Simulation summary

Calculations on a neutral N monovacancy (V_N) (site 4 of 5) in Ti3Cr3CN5 (P3m1) (48-atom simulation cell) with r²SCAN+rVV10 (remark: not the ground state) yield a density of electronic states g(E) within roughly 0.4 eV on either side of the Fermi level of 0.367 states/eV per atom, a spin polarization near the Fermi level of 28.68 %, a net spin magnetisation per cell of 32.67 μB and a maximum site-projected spin moment of 2.586 μB. With PBEsol, we obtain for a neutral B interstitial in MgPd14In (P4/mmm) (32-atom cell) a density of electronic states g(E) within roughly 0.4 eV on either side of the Fermi level of 1.027 states/eV per atom. Calculations on the Sr4Bi2O(100) surface (I4mm) (thickness t = 5.0 Å) with r2SCAN yield a specific surface energy of 0.6 J m⁻². With PBEsol, we obtain for the RhPt3(111) surface (Pm-3m) (thickness t = 4.5 Å) a vacuum work function of 5.7 eV.